{"compound": "Ba₂CaTi₃O₉(001)", "space_group": "P4/mmm", "method": "band alignment (HSE06, as a correction to r2SCAN+rVV10)", "remark": "from the mean of two faces 3.3 eV apart; about 0.5 eV more on a face of like energy; the crystal distorts in a learned potential", "min(HER margin, OER margin) at pH = 7 (HSE06, most stable surface) [eV]": -0.07}